PBE gives Hf5Ni9Si4P3 [P-6] a net spin moment of 0.00 μB/atom. PBE0 gives manganese phosphorus trisulfide [C2/m, #12] a net spin moment of 0.00 μB/atom. PBEsol predicts that Cs2TlNiF6 [Fm-3m, #225] has a net spin moment of 0.11 μB/atom. PBE+U gives EuPt8NiAl2 [I41/amd, #141] a net spin moment of 0.56 μB/atom. r²SCAN+rVV10 gives Rh2CoPtAl4 [P4/mmm] a net spin moment of 0.11 μB/atom. PBEsol gives CrTiSiN [R3m, #160] (biaxially strained by +2% in the (0001) plane, cell otherwise fixed) a net spin moment of 0.23 μB/atom. PW91 gives CsVMo2O8 [P-3m1, #164] (P = 2 GPa) a net spin moment of 0.17 μB/atom. RPBE predicts that Mn2P2O7 [P21/c] (+0.8% biaxial strain in the (001) plane) (remark: not the ground state) has a net spin moment of 0.91 μB/atom. TPSS gives LiVSSe [Cm] a net spin moment of 0.00 μB/atom. LDA gives MnCoNi2 [Pmmm, #47] (-0.8% equibiaxial strain in (001)) (remark: not the ground state) a net spin moment of 0.83 μB/atom. SCAN predicts that ilmenite-type manganese metastannate has a net spin moment of 0.00 μB/atom. LDA predicts that V4Se3Te5 [P3m1, #156] has a net spin moment of 0.17 μB/atom.